DFT results

β-tridymite SiO2 (space group P63/mmc) | r2SCAN+SOC | valence spin splitting 0.00 meV | valence spin splitting coefficient α 0.00 eV Å | conduction spin splitting 0.00 meV | conduction spin splitting coefficient α 0.00 eV Å
Rb₈Au₂O₃ (space group C2/m, monoclinic) | r2SCAN+SOC | valence spin splitting 0.00 meV | valence spin splitting coefficient α 0.00 eV Å | conduction spin splitting 0.00 meV | conduction spin splitting coefficient α 0.00 eV Å
RaCoIO6 (space group P312) | r2SCAN+SOC | valence spin splitting 68 meV | conduction spin splitting 13 meV
Ag₂ZrCl₆ (space group R-3, rhombohedral) | r2SCAN+SOC | valence spin splitting 0.00 meV | valence spin splitting coefficient α 0.00 eV Å | conduction spin splitting 0.00 meV | conduction spin splitting coefficient α 0.00 eV Å
C12H11FO4S (space group P-1) | r2SCAN+SOC | valence spin splitting 0.00 meV | valence spin splitting coefficient α 0.00 eV Å | conduction spin splitting 0.00 meV | conduction spin splitting coefficient α 0.00 eV Å
Rb₂IrH₇ (space group C2/c, monoclinic) | r2SCAN+SOC | valence spin splitting 0.00 meV | valence spin splitting coefficient α 0.00 eV Å | conduction spin splitting 0.00 meV | conduction spin splitting coefficient α 0.00 eV Å
Cs₂Cu₂HfS₄ (space group C2/m, monoclinic) | r2SCAN+SOC | valence spin splitting 0.00 meV | valence spin splitting coefficient α 0.00 eV Å | conduction spin splitting 0.00 meV | conduction spin splitting coefficient α 0.00 eV Å
BaSe₂O₅ (space group P2₁/c, monoclinic) | r2SCAN+SOC | valence spin splitting 0.00 meV | valence spin splitting coefficient α 0.00 eV Å | conduction spin splitting 0.00 meV | conduction spin splitting coefficient α 0.00 eV Å